First-principles data

Ag3YBr6 (Fm-3m) / MACE-MPA-0 (machine-learned potential) / volume: 33.9 Å3/atom
TiTa2NbC4 (P2/m), -0.8% uniaxial strain along [010] / PBE / volume: 11.0 Å3/atom